Ag2BeSiTe4 in I-4, #82; r²SCAN+rVV10; density 5.74 g/cm³; energy above competing phases 4 meV/atom; cohesive energy 3.31 eV/atom
Ti3Sn2O10 in P42/mnm, #136; G0W0 with the Bethe-Salpeter equation (from r²SCAN); theoretical optical gap by G0W0 and the Bethe-Salpeter equation 3.28 eV; energy of the lowest direct exciton by G0W0 and the Bethe-Salpeter equation 3.28 eV; theoretical binding energy of the exciton that the optical gap counts 0.38 eV